Task: estimate the PBEsol result for MoSe2 (Pa-3).
Answer: volume 19.8 Å³/atom

Q: What does HSE12+SOC give for tetragonal KCuI2 (I-42d)?
A: The volume is 37.4 Å³/atom.

Q: What does PBEsol+U give for rhombohedral BeCdZn2S4 (R3m)?
A: The average electron effective mass is 0.22 m0.

Task: estimate the r2SCAN+D4 result for orthorhombic RbAg2H3 (Immm).
Answer: average electron effective mass 0.22 m0

Task: estimate the r²SCAN result for hexagonal YAu2Al3 (P6/mmm).
Answer: volume 18.6 Å³/atom

Q: What does PBEsol give for cubic Cs3TeH (Pm-3m)?
A: The Hill shear modulus is 9.64 GPa, the E_VRH is 23.16 GPa, the stiffness matrix element C11 is 30.51 GPa, the stiffness matrix element C12 is 4.11 GPa and the stiffness matrix element C44 is 7.80 GPa.

Q: What does HSE06 give for trigonal Nb3TiC2Ge2 (P3m1)?
A: The volume is 13.9 Å³/atom.

Q: What does TASK give for cubic CaMg3Se4 (Pm-3m)?
A: The hole effective mass (harmonic mean over directions) is 0.458 m0.

Q: What does PET-MAD-S 1.6 (machine-learned potential) give for orthorhombic Hf3ZrCN3 (Immm)?
A: The compression modulus is 230 GPa.

Task: estimate the HSE06 result for cubic V2MoCr (Fm-3m) (-0.75% uniaxial strain along [110]).
Answer: volume 13.0 Å³/atom

Q: What does PBEsol give for Pd3In (R-3m)?
A: The volume is 15.6 Å³/atom.

Task: estimate the PBEsol result for GaBiS2 (P2/c) (on the lattice of AlBiS2).
Answer: mean nearest-neighbour distance 2.497 Å and average Ga-site bond length (6 nearest neighbors) 2.421 Å

Q: What does GW (G₀W₀@r2SCAN) give for MgZn3S2Se2 (R3m) (+0.5% uniaxial strain along [0001])?
A: The calculated bandgap energy is 2.90 eV.

Task: estimate the HSE06 result for trigonal Y3As2Bi (P-3m1) (+0.8% biaxial strain in the (0001) plane).
Answer: volume 26.9 Å³/atom

Q: What does r²SCAN give for tetragonal HgAl2Te4 (P-42m)?
A: The volume is 32.9 Å³/atom.

Task: estimate the AM05 result for orthorhombic W2Al2S7O (Imm2) (remark: doubtful: the cell and its end members may not have kept one structure).
Answer: ΔE_mix vs. Cmmm WAlO4 and Cmmm WAlS4 43.79 meV/atom